crystal	case	functional	remark	axial ¹⁰⁵Pd hyperfine coupling b (A∥ = a + 2b) [MHz]
wurtzite zinc oxide	Zn-site Pd (Pd_Zn), charge +1, spin 3/2, about C3v symmetry, nucleus: Pd with 4 O at 2.03 to 2.06 Å, part of the defect and with the most spin	r²SCAN on HSE06 geometries	transition-metal guests' couplings missed their lab check; the orbital term is left out, and may be large	1.49
rutile titanium dioxide	Ti-site Pd (Pd_Ti), charge +2, spin 1, about Cs symmetry, nucleus: Pd with 6 O at 1.94 to 1.97 Å, part of the defect, 1.94 Å from the atom with the most spin	r²SCAN on HSE06 geometries	transition-metal guests' couplings missed their lab check; a lower, rearranged state exists; the orbital term is left out, and may be large	-4.17
argutite (germanium dioxide)	Ge-site Pd (Pd_Ge), charge -1, spin 1/2, about C2h symmetry, nucleus: Pd with 6 O at 1.97 to 2.08 Å, part of the defect and with the most spin	hybrid DFT (HSE06)	transition-metal guests' couplings missed their lab check; the orbital term is left out, and may be large	-41.7